Simulation summary

Compound & Symmetry & Theory & Density of states within about 0.2 eV of the Fermi level [states/eV per atom] \\
\hline
Y4PNS2 & P2/m & OFR2 & 0.294 \\